Calculated properties

Crystal & System & Functional & Remark & Result \\
\hline
non-crystalline In-Ga oxide of metal composition In:Ga = 2:1 & O atom (bonded to 2 In and 1 Ga; 3.13 Å from the defect) at interstitial H (charge -1; as a hydroxyl; nearest metals In at 2.6 Å, In at 2.6 Å, In at 2.6 Å, Ga at 2.8 Å and In at 2.9 Å) & LAK on r²SCAN geometries & such values missed their lab check; a learned potential made the glass; it may ionize in a larger cell; metals trap two of the electrons, and in HSE06 such forms are almost never as stable as charge +1 & ¹⁷O NMR quadrupolar coupling parameter C_Q 4.39 MHz \\
amorphous InGaZnO_x (In/Ga/Zn molar ratio 3/2/1) & O atom (bonded to 2 In and 2 Ga; 3.06 Å from the defect) at interstitial H (charge +1; as a hydroxyl; nearest metals Ga at 2.4 Å, In at 2.6 Å, Ga at 2.7 Å, Ga at 3.1 Å and Ga at 3.2 Å) & DFT-r2SCAN & such values missed their lab check; a learned potential made the glass; includes a lasting rearrangement of the glass & ¹⁷O NMR quadrupolar coupling parameter C_Q 2.45 MHz; η$_{Q}$ 0.83 \\
amorphous InGaZnO_x (In/Ga/Zn molar ratio 2/3/1) & O atom (bonded to 2 Ga and 1 Zn at 1.84 to 2.07 Å), defect-free, quenched sample 7 & r²SCAN with semicore states & such values missed their lab check; a learned potential made the glass & ¹⁷O NMR quadrupolar coupling parameter C_Q 5.89 MHz \\
a-InGaZnO$_{4}$ (cooling rate 3 K/ps) & O atom (bonded to 1 In, 1 Ga and 2 Zn; 3.80 Å from the defect) at an O vacancy (charge 0; the missing O was bonded to 2 In and 1 Ga; nearest metals In at 1.4 Å, In at 2.3 Å, Ga at 2.4 Å, In at 3.1 Å and Zn at 3.2 Å) & HSE06 on r²SCAN geometries & such values missed their lab check; a learned potential made the glass; the sign means little, as η is near 1 & ¹⁷O NMR quadrupolar coupling parameter C_Q 3.70 MHz \\
non-crystalline In-Zn oxide of metal composition In:Zn = 2:1 & O atom (bonded to 4 In at 2.08 to 2.31 Å), defect-free, quenched sample 4 & r²SCAN with semicore states & such values missed their lab check; a learned potential made the glass & ¹⁷O NMR quadrupolar coupling parameter C_Q -2.55 MHz \\
non-crystalline Ga-Zn oxide of metal composition Ga:Zn = 1:2 & O atom (bonded to 1 Ga and 3 Zn; 3.12 Å from the defect) at an O vacancy (charge 0; the missing O was bonded to 4 Zn; nearest metals Zn at 1.4 Å, Zn at 1.4 Å, Zn at 1.7 Å, Zn at 3.1 Å and Zn at 3.4 Å) & LAK on r²SCAN geometries & such values missed their lab check; a learned potential made the glass & ¹⁷O NMR quadrupolar coupling parameter C_Q -2.08 MHz \\
non-crystalline In-Ga oxide of metal composition In:Ga = 1:2 & O atom (bonded to 3 Ga at 1.87 to 1.91 Å), defect-free, quenched sample 5 & LAK on r²SCAN geometries & such values missed their lab check; a learned potential made the glass & ¹⁷O NMR quadrupolar coupling parameter C_Q 5.52 MHz \\
non-crystalline In-Ga oxide of metal composition In:Ga = 1:5 & O atom (bonded to 1 In and 2 Ga; 3.48 Å from the defect) at an O vacancy (charge +2; the missing O was bonded to 3 Ga; nearest metals Ga at 1.7 Å, Ga at 2.1 Å, Ga at 2.2 Å, Ga at 2.5 Å and Ga at 3.3 Å) & DFT-r2SCAN & such values missed their lab check; a learned potential made the glass & ¹⁷O NMR quadrupolar coupling parameter C_Q 5.34 MHz; η$_{Q}$ 0.12 \\
non-crystalline Ga-Zn oxide of metal composition Ga:Zn = 1:1 & O atom (bonded to 2 Ga and 1 Zn; 3.61 Å from the defect) at an O vacancy (charge +2; the missing O was bonded to 2 Ga and 1 Zn; nearest metals Ga at 1.6 Å, Ga at 2.0 Å, Zn at 2.0 Å, Zn at 3.0 Å and Zn at 3.4 Å) & LAK on r²SCAN geometries & such values missed their lab check; a learned potential made the glass; includes a lasting rearrangement of the glass & ¹⁷O NMR quadrupolar coupling parameter C_Q 5.19 MHz \\
amorphous InGaZnO_x (In/Ga/Zn molar ratio 2/1/2) & O atom (bonded to 1 In, 1 Ga and 2 Zn; 2.83 Å from the defect) at an O vacancy holding one H (charge -1; as H on metal; the missing O was bonded to 1 In, 1 Ga and 1 Zn; nearest metals Ga at 1.5 Å, Zn at 1.9 Å, In at 2.0 Å, Zn at 3.4 Å and Zn at 3.7 Å) & HSE06 on r²SCAN geometries & such values missed their lab check; a learned potential made the glass; it may ionize in a larger cell; metals trap two of the electrons, and in HSE06 such forms are almost never as stable as charge +1 & ¹⁷O NMR quadrupolar coupling parameter C_Q 1.74 MHz \\
amorphous InGaZnO_x (In/Ga/Zn molar ratio 1/4/1) & O atom (bonded to 1 In, 1 Ga and 1 Zn; 3.43 Å from the defect) at an O vacancy (charge +2; the missing O was bonded to 1 In and 2 Ga; nearest metals Ga at 2.6 Å, In at 2.6 Å, Ga at 2.8 Å, Ga at 3.0 Å and Ga at 3.2 Å) & DFT-r2SCAN & such values missed their lab check; a learned potential made the glass & ¹⁷O NMR quadrupolar coupling parameter C_Q 5.23 MHz; η$_{Q}$ 0.68 \\
non-crystalline In-Zn oxide of metal composition In:Zn = 1:3 & O atom (bonded to 1 In and 3 Zn; to 1 In and 2 Zn without the defect; 3.93 Å from the defect) at interstitial H (charge +1; as a hydroxyl; nearest metals Zn at 2.2 Å, Zn at 2.3 Å, Zn at 2.5 Å, Zn at 2.7 Å and Zn at 2.7 Å) & LAK on r²SCAN geometries & such values missed their lab check; a learned potential made the glass & ¹⁷O NMR quadrupolar coupling parameter C_Q 3.52 MHz \\
amorphous InGaZnO_x (In/Ga/Zn molar ratio 3/1/1) & O atom (bonded to 1 In, 1 Ga and 1 Zn; 2.48 Å from the defect) at an O vacancy holding one H (charge +1; as H on metal; the missing O was bonded to 2 In and 2 Zn; nearest metals Zn at 1.5 Å, In at 2.2 Å, In at 2.3 Å, Zn at 2.3 Å and Zn at 3.4 Å) & DFT-r2SCAN & such values missed their lab check; a learned potential made the glass; the sign means little, as η is near 1 & ¹⁷O NMR quadrupolar coupling parameter C_Q -3.03 MHz; η$_{Q}$ 1 \\
non-crystalline In-Zn oxide of metal composition In:Zn = 5:1 & O atom (bonded to 3 In and 1 Zn; to 2 In and 1 Zn without the defect; 3.47 Å from the defect) at an O vacancy (charge 0; the missing O was bonded to 3 In; nearest metals In at 1.5 Å, In at 1.9 Å, In at 2.7 Å, In at 2.8 Å and Zn at 2.9 Å) & DFT-r2SCAN & such values missed their lab check; a learned potential made the glass & ¹⁷O NMR quadrupolar coupling parameter C_Q 2.66 MHz; η$_{Q}$ 0.27 \\
amorphous InGaZnO_x (In/Ga/Zn molar ratio 1/3/2) & O atom (bonded to 1 In and 2 Ga; 3.80 Å from the defect) at interstitial H (charge +1; as a hydroxyl; nearest metals Zn at 2.3 Å, Ga at 2.3 Å, Zn at 2.8 Å, Ga at 2.9 Å and Ga at 3.0 Å) & LAK on r²SCAN geometries & such values missed their lab check; a learned potential made the glass; includes a lasting rearrangement of the glass & ¹⁷O NMR quadrupolar coupling parameter C_Q 4.85 MHz \\
amorphous InGaZnO_x (In/Ga/Zn molar ratio 10/1/1) & O atom (bonded to 3 In; 3.14 Å from the defect) at an O vacancy holding two H (charge +2; as one H on metal and a hydroxyl; the missing O was bonded to 2 Ga and 1 Zn; nearest metals Ga at 1.8 Å, Zn at 1.9 Å, Ga at 2.8 Å, Ga at 3.2 Å and In at 3.5 Å) & LAK on r²SCAN geometries & such values missed their lab check; a learned potential made the glass; the sign means little, as η is near 1 & ¹⁷O NMR quadrupolar coupling parameter C_Q 4.00 MHz \\
amorphous Ga-Zn oxide (Ga:Zn = 5:1) & O atom (bonded to 2 Ga and 1 Zn; 2.67 Å from the defect) at an O vacancy with one H 2.2 Å away (charge -1; as H on metal; the missing O was bonded to 2 Ga and 1 Zn; the metals nearest to the vacant site are Ga at 1.4 Å, Ga at 1.6 Å, Zn at 2.4 Å, Ga at 2.7 Å and Zn at 3.1 Å) & HSE06 on r²SCAN geometries & such values missed their lab check; a learned potential made the glass; metals trap two of the electrons & ¹⁷O NMR quadrupolar coupling parameter C_Q 5.81 MHz \\
non-crystalline In-Zn oxide of metal composition In:Zn = 1:2 & O atom (bonded to 2 In and 2 Zn; 2.43 Å from the defect) at an O vacancy (charge +2; the missing O was bonded to 3 In and 1 Zn; nearest metals In at 2.2 Å, Zn at 2.2 Å, In at 2.5 Å, In at 2.5 Å and Zn at 3.2 Å) & DFT-r2SCAN & such values missed their lab check; a learned potential made the glass; includes a lasting rearrangement of the glass; the sign means little, as η is near 1 & ¹⁷O NMR quadrupolar coupling parameter C_Q 2.37 MHz; η$_{Q}$ 0.99 \\
non-crystalline In-Zn oxide of metal composition In:Zn = 1:5 & O atom (bonded to 4 Zn at 1.86 to 1.97 Å), defect-free, quenched sample 6 & r²SCAN with semicore states & such values missed their lab check; a learned potential made the glass & ¹⁷O NMR quadrupolar coupling parameter C_Q -1.97 MHz \\
amorphous InGaZnO_x (In/Ga/Zn molar ratio 1/1/4) & O atom (bonded to 2 In and 2 Zn; 3.38 Å from the defect) at an O vacancy (charge 0; the missing O was bonded to 1 In, 1 Ga and 2 Zn; nearest metals Ga at 1.6 Å, Zn at 1.7 Å, In at 2.1 Å, Zn at 2.6 Å and Ga at 3.3 Å) & LAK on r²SCAN geometries & such values missed their lab check; a learned potential made the glass & ¹⁷O NMR quadrupolar coupling parameter C_Q 2.56 MHz \\
non-crystalline Ga-Zn oxide of metal composition Ga:Zn = 1:5 & O atom (bonded to 4 Zn; 2.91 Å from the defect) at an O vacancy holding two H (charge +2; as one H on metal and a hydroxyl; the missing O was bonded to 4 Zn; nearest metals Zn at 1.9 Å, Zn at 2.0 Å, Zn at 2.4 Å, Zn at 2.7 Å and Zn at 3.5 Å) & DFT-r2SCAN & such values missed their lab check; a learned potential made the glass; the sign means little, as η is near 1 & ¹⁷O NMR quadrupolar coupling parameter C_Q -2.39 MHz; η$_{Q}$ 0.94 \\
non-crystalline In-Zn oxide of metal composition In:Zn = 1:1 & O atom (bonded to 2 In and 1 Zn; 3.59 Å from the defect) at an O vacancy (charge 0; the missing O was bonded to 1 In and 2 Zn; nearest metals Zn at 1.7 Å, In at 1.8 Å, Zn at 2.3 Å, Zn at 3.4 Å and Zn at 3.5 Å) & LAK on r²SCAN geometries & such values missed their lab check; a learned potential made the glass; the structure isn't a minimum in HSE06 & ¹⁷O NMR quadrupolar coupling parameter C_Q 3.32 MHz \\
amorphous In-Ga oxide (In:Ga = 3:1) & O atom (bonded to 4 In at 2.08 to 2.23 Å), defect-free, quenched sample 5 & r²SCAN with semicore states & such values missed their lab check; a learned potential made the glass; the sign means little, as η is near 1 & ¹⁷O NMR quadrupolar coupling parameter C_Q 0.71 MHz \\
amorphous In2O3 & O atom (bonded to 3 In; 2.93 Å from the defect) at an O vacancy with one H 2.1 Å away (charge -1; as H on metal; the missing O was bonded to 3 In; the metals nearest to the vacant site are In at 1.6 Å, In at 1.8 Å, In at 2.1 Å, In at 3.6 Å and In at 3.8 Å) & HSE06 on r²SCAN geometries & such values missed their lab check; a learned potential made the glass; it may ionize in a larger cell; metals trap two of the electrons, and in HSE06 such forms are almost never as stable as charge +1 & ¹⁷O NMR quadrupolar coupling parameter C_Q 4.91 MHz \\
amorphous In-Ga-Zn oxide (In:Ga:Zn = 1:3:6) & O atom (bonded to 2 Ga and 1 Zn; 2.86 Å from the defect) at an O vacancy holding two H (charge 0; as two H on metals; the missing O was bonded to 1 Ga and 3 Zn; nearest metals Ga at 1.6 Å, Zn at 2.1 Å, Zn at 2.2 Å, Zn at 2.7 Å and Zn at 3.4 Å) & DFT-r2SCAN & such values missed their lab check; a learned potential made the glass & ¹⁷O NMR quadrupolar coupling parameter C_Q 4.25 MHz; η$_{Q}$ 0.74 \\
non-crystalline In-Ga oxide of metal composition In:Ga = 1:1 & O atom (bonded to 2 In and 1 Ga; 3.79 Å from the defect) at interstitial H (charge -1; as a hydroxyl; nearest metals Ga at 2.4 Å, Ga at 2.6 Å, Ga at 2.6 Å, In at 2.7 Å and In at 3.4 Å) & DFT-r2SCAN & such values missed their lab check; a learned potential made the glass; metals trap two of the electrons, and in HSE06 such forms are almost never as stable as charge +1 & ¹⁷O NMR quadrupolar coupling parameter C_Q 4.42 MHz; η$_{Q}$ 0.82 \\
non-crystalline Ga-Zn oxide of metal composition Ga:Zn = 2:1 & O atom (bonded to 2 Ga and 2 Zn; to 1 Ga and 2 Zn without the defect; 3.14 Å from the defect) at interstitial H (charge -1; as a hydroxyl; nearest metals Ga at 2.4 Å, Zn at 2.7 Å, Ga at 2.7 Å, Ga at 3.0 Å and Zn at 3.1 Å) & DFT-r2SCAN & such values missed their lab check; a learned potential made the glass; metals trap two of the electrons & ¹⁷O NMR quadrupolar coupling parameter C_Q 2.35 MHz; η$_{Q}$ 0.56 \\
amorphous InGaZnO_x (In/Ga/Zn molar ratio 5/1/3) & O atom (bonded to 1 In and 3 Zn; 2.06 Å from the defect) at interstitial H (charge +1; as a hydroxyl; nearest metals Zn at 2.4 Å, Zn at 2.5 Å, Zn at 2.5 Å, In at 2.6 Å and In at 2.7 Å) & HSE06 on r²SCAN geometries & such values missed their lab check; a learned potential made the glass; the structure isn't a minimum in HSE06; includes a lasting rearrangement of the glass & ¹⁷O NMR quadrupolar coupling parameter C_Q 2.75 MHz \\
amorphous In-Ga-Zn oxide (In:Ga:Zn = 3:1:2) & O atom (bonded to 1 In, 1 Ga and 1 Zn; 2.84 Å from the defect) at an O vacancy holding one H (charge -1; as H on metal; the missing O was bonded to 1 In and 2 Zn; nearest metals Zn at 1.8 Å, Zn at 2.0 Å, In at 2.1 Å, In at 3.3 Å and Ga at 3.4 Å) & DFT-r2SCAN & such values missed their lab check; a learned potential made the glass; it may ionize in a larger cell; metals trap two of the electrons, and in HSE06 such forms are almost never as stable as charge +1 & ¹⁷O NMR quadrupolar coupling parameter C_Q 4.29 MHz; η$_{Q}$ 0.84 \\
amorphous Ga$_{2}$O$_{3}$ (a-Ga$_{2}$O$_{3}$) & O atom (bonded to 3 Ga; 3.45 Å from the defect) (the lower in coupling of 2 such) at an O vacancy with one H 2.4 Å away (charge -1; as H on metal; the missing O was bonded to 4 Ga; the metals nearest to the vacant site are Ga at 1.2 Å, Ga at 1.5 Å, Ga at 3.2 Å, Ga at 3.4 Å and Ga at 3.4 Å) & HSE06 on r²SCAN geometries & such values missed their lab check; a learned potential made the glass; metals trap two of the electrons & ¹⁷O NMR quadrupolar coupling parameter C_Q 4.47 MHz \\
amorphous InGaZnO_x (In/Ga/Zn molar ratio 1/1/2) & O atom (bonded to 1 In, 1 Ga and 1 Zn; 3.25 Å from the defect) at interstitial H (charge -1; as a hydroxyl; nearest metals Ga at 2.3 Å, Zn at 2.4 Å, In at 3.0 Å, Ga at 3.1 Å and In at 3.1 Å) & DFT-r2SCAN & such values missed their lab check; a learned potential made the glass; it may ionize in a larger cell; metals trap two of the electrons, and in HSE06 such forms are almost never as stable as charge +1 & ¹⁷O NMR quadrupolar coupling parameter C_Q 4.32 MHz; η$_{Q}$ 0.28 \\